Calculated properties

* gas-phase dissociative electron attachment e⁻ + HfCpH → HfH⁻ + Cp: CCSD(T)//ωB97X-D3(BJ) (remark: not checked against measurements; a ground state's spin is unsure; a structure keeps a stray imaginary mode) thermochemical onset at 0 K 4.20 eV
* S-loss channel forming WCl$_{4}$⁻ in DEA to gaseous WSCl$_{4}$: ωB97M-V//ωB97X-D3(BJ) (remark: not checked against measurements; unsure, as CCSD(T) disagrees) thermochemical onset at 0 K 1.42 eV
* the gas-phase dissociative electron attachment e⁻ + Ru(chd)(CO) → Ru(CO)⁻ + chd, chd: 1,3-cyclohexadiene: r²SCAN-D4//ωB97X-D3(BJ) (remark: not checked against measurements) thermochemical onset at 0 K 1.52 eV
* gas-phase dissociative electron attachment e⁻ + AsH(tBu) → AsH + tBu⁻: B2GP-PLYP-D3(BJ)//ωB97X-D3(BJ) (remark: not checked against measurements) thermochemical onset at 0 K 2.35 eV
* electron-induced heterolytic cleavage SeO$_{2}$ → SeO⁺ + O⁻ in the gas phase: ωB97M-V//ωB97X-D3(BJ) (remark: not checked against measurements) thermochemical onset at 0 K 12.49 eV
* the gas-phase dissociative electron attachment e⁻ + Al(NH2)2 → Al(NH2) + NH2⁻: B2GP-PLYP-D3(BJ)//ωB97X-D3(BJ) (remark: not checked against measurements) thermochemical onset at 0 K 2.02 eV
* dissociative attachment process e + MoO$_{2}$ClI → I⁻ + MoO$_{2}$Cl in the gas phase: B2GP-PLYP-D3(BJ)//ωB97X-D3(BJ) (remark: not checked against measurements) thermochemical onset at 0 K 0.24 eV
* the gas-phase dissociative electron attachment e⁻ + PtO3 → PtO2 + O⁻: B2GP-PLYP-D3(BJ)//ωB97X-D3(BJ) (remark: not checked against measurements) thermochemical onset at 0 K 0.69 eV
* gas-phase dissociative electron attachment e⁻ + ZrCpMe → ZrCp + CH3⁻: CCSD(T)//ωB97X-D3(BJ) (remark: not checked against measurements; a ground state's spin is unsure) thermochemical onset at 0 K 3.10 eV
* the gas-phase dissociative ionization e⁻ + RhCl4 → RhCl3⁺ + Cl + 2 e⁻: CCSD(T)//ωB97X-D3(BJ) (remark: not checked against measurements; a ground state's spin is unsure) thermochemical onset at 0 K 11.92 eV
* gas-phase electron-impact dissociative ionization LuH + e⁻ → Lu⁺ + H + 2e⁻: r²SCAN-D4//ωB97X-D3(BJ) (remark: not checked against measurements) thermochemical onset at 0 K 8.79 eV
* gas-phase dissociative electron attachment e⁻ + Al(iPr)3 → Al(iPr)2 + iPr⁻: ωB97M-V//ωB97X-D3(BJ) (remark: not checked against measurements) thermochemical onset at 0 K 3.39 eV
* the gas-phase dissociative electron attachment e⁻ + AlS → Al + S⁻: PBE0-D3(BJ)//ωB97X-D3(BJ) (remark: not checked against measurements) thermochemical onset at 0 K 2.12 eV
* gas-phase dissociative electron attachment e⁻ + HfF4(SMe2) → HfF3(SMe2)⁻ (as loosely held pieces) + F: r²SCAN-D4//ωB97X-D3(BJ) (remark: not checked against measurements) thermochemical onset at 0 K 6.40 eV
* gas-phase dissociative electron attachment e⁻ + SnHEt2 → SnEt2 + H⁻: CCSD(T)//ωB97X-D3(BJ) (remark: not checked against measurements) thermochemical onset at 0 K 1.25 eV
* dissociative (e,2e) reaction of gas-phase SiFClI leading to neutral SiFCl and the I⁺ ion: CCSD(T)//ωB97X-D3(BJ) (remark: not checked against measurements) thermochemical onset at 0 K 11.45 eV